First-principles data

r²SCAN predicts that Fe4Al3 (P1) has a mean atomic volume of 12.7 A^3/atom.